a missing As atom with added S near the Al2O3-on-As-terminated-In0.5Ga0.5As(001) interface (1.1 Å into the In0.5Ga0.5As from interface 1, the upper As-terminated (001) face of In0.5Ga0.5As against Al2O3) was studied in DFT-r2SCAN (remark: one site in one model; not checked against measurements), where its passivation reaction energy (negative if exothermic) exchanging atoms with orthorhombic S8 (Fermi level at mid-gap of In0.5Ga0.5As) equals -2.49 eV and its passivation reaction energy (negative if exothermic) from H2S, releasing H2 (Fermi level at mid-gap of In0.5Ga0.5As) equals -2.21 eV.